Calculated properties

We ran GGA-PBEsol on Mg2LaCd3 (Amm2) (remark: doubtful: the cell and its end members may not have kept one structure) and found that its E_mix (ref. MgLa₂ and MgCd₂, both I4/mmm) is -103.1 meV/atom.